Calculated properties

Q: What does B3LYP-D4/C-PCM give for the first saddle point on the reaction path for V–O bond rupture by HCl in water-solvated VO(OH)2-OVO(OH)2 (cluster model for V2O5) (3 further explicit waters, etchant at 1 mol/L, its parts already together, a path on which the metal first binds the new group; at this point: V-Cl forms)?
A: The V–O distance to the leaving group is 1.803 Å, the imag. freq. (abs. value) is 56 cm⁻¹, the V···Cl distance for the bond being formed is 2.820 Å and the angle between the forming bond and the leaving-group bond is 80 °.